First-principles data

## a-InGaZnO4 at a low density of 5.53 g/cm³, Ga atom (bonded to 4 O; 3.66 Å from the defect) at an O vacancy (charge +2; the missing O was bonded to 2 In and 1 Ga; nearest metals In at 2.2 Å, Ga at 2.3 Å, In at 2.4 Å, In at 3.3 Å and Ga at 3.6 Å)
r2SCAN results
remark: not checked against measurements; a learned potential made the glass; without the cell's charged background, about 0.2 eV higher per unit of positive charge; with the core hole its sign may differ
Ga 1s XPS binding energy shift (initial-state approximation) referenced to the mean of all Ga sites in the defect-free film: 0.21 eV
Ga 1s BE shift (initial state only, same atom, defective minus pristine): 0.00 eV